DFT results

1. monoclinic zirconium oxide (001) surface (P2_1/c, No. 14), 8.0 Å thick: rSCAN ionisation energy 7.51 eV
2. BAs (boron monoarsenide), neutral As vacancy in a sheet, 32-site supercell: PBEsol+D3(BJ) ionisation energy 5.00 eV
3. SrBaO2 (P4/mmm, No. 123): PBE theoretical band gap Eg 2.31 eV
4. Hg5CdTe6 (P1, No. 1), neutral Hg vacancy (site 1 of 3), 24-atom host supercell, chemical potentials taken from the elemental phases: SevenNet-l3i5 (machine-learned potential) E_form 0.83 eV
5. AlIn2Sb3 (11-20) surface (P3m1, No. 156), 9.1 Å thick: PBE ionisation energy 4.52 eV
6. Ti4S4TeSe3 (P3m1, No. 156), two-dimensional crystal, thickness of 2 layers: RPBE E_vac − EF 5.28 eV
7. Ni9PtFeMn (Amm2, No. 38): SevenNet-0 (machine-learned potential) bulk modulus K 195 GPa
8. VSe2 (vanadium(IV) selenide), two-dimensional crystal: rSCAN electronic density of states near the Fermi level (within about 0.4 eV) 0.482 states/eV per atom, spin polarization near the Fermi level 68.49 %, maximum atom-resolved spin moment 1.261 μB
9. ZnTi2Si (110) surface (Pmmm, No. 47), 9.0 Å thick: optB88-vdW E_vac − EF 4.70 eV
10. AlGaN2 (11-20) surface (P3m1, No. 156), 9.4 Å thick: PBE+D3(BJ) theoretical band gap Eg 2.41 eV
11. In4Te2SeS (Pm, No. 6), two-dimensional crystal, 1 ML: LDA electron effective mass m* 0.19 m₀
12. SrCsBrCl2 (P4mm, No. 99): LAK (remark: doubtful) harmonic mean of the directional hole effective masses 2.210 m₀
13. CoPtSi2 (Pmc21), Au substituting for Pt, 25% Au: r2SCAN electronic density of states near the Fermi level (within about 0.4 eV) 0.240 states/eV per atom
14. In2GaAlAs4 (Pmm2), Cd substituting for Ga, 1 in 4: TPSS (remark: doubtful: it includes the strain energy of another functional's geometry) ΔE_sub 1.01 eV
15. 1T-PtSe2 (P-3m1): r2SCAN electronic density of states near the Fermi level (within about 0.2 eV) 0.182 states/eV per atom
16. TiSi2 (titanium disilicide), slab cut parallel to the (001) plane, around 8 angstroms thick, outermost titanium swapped out for zirconium: LDA E_vac − EF 3.69 eV
17. Al2CaSi2 (11-20) surface (P-3m1, No. 164), 6.2 Å thick: RPBE (remark: doubtful: it includes the strain energy of another functional's geometry) E_surf 0.86 J/m^2
18. MgZnO2 (R-3m): LDA theoretical largest eigenvalue gap in the neighborhood of the Fermi level 2.493 eV, theoretical gap between the highest occupied and lowest unoccupied levels 2.493 eV; vs measured: Mg0.5Zn0.5O (alloy): band gap = 4.5 eV (film, metastable solid solution)
19. HfSiC2 (P6_3mc, No. 186), As-on-C substitution (next to 1 Hf and 3 Si), with 25% arsenic and +0.8% equibiaxial strain parallel to (0001) in the ordered crystal's frame: PBEsol cell parameter a 3.369 Å, c-axis length 11.93 Å, average distance from the dopant site to its 4 nearest neighbors 2.402 Å, relative change in volume per atom 12.03 %
20. BaSrTi2O6 (BST 50/50) (P4mm, No. 99), neutral Ti vacancy (site 1 of 2), 30-atom host supercell, chemical potentials taken from the elemental phases: SevenNet-l3i5 (machine-learned potential) E_form 13.96 eV
21. Ti8CN3 (Cmmm), (100) surface, 10.4 Å film: PBEsol E_surf 2.63 J/m^2
22. RhMn (Pm-3m, No. 221): PET-OMat-S (machine-learned potential) ΔHf -0.22 eV atom⁻¹
23. TiMo (Cmmm), (010) surface, 11.5 Å film: LDA electronic density of states near the Fermi level (within about 0.2 eV) 1.128 states/eV per atom
24. TaVC2 (110) surface (P4/mmm, No. 123), 10.9 Å thick: PBEsol E_vac − EF 3.99 eV